DFT results

## Rh3RuZr2Hf2 (space group P1, no. 1)
r²SCAN results
electronic density of states near the Fermi level (within about 0.4 eV): 0.441 states/eV per atom
configurational energy relative to the ordered Amm2 structure containing 40% unlike pairs: 29.50 meV per atom

## HfNbSnS6 (space group P-31m)
SCAN+rVV10 results
remark: doubtful: it includes the strain energy of another functional's geometry
formation energy from the elements: -1.11 eV atom⁻¹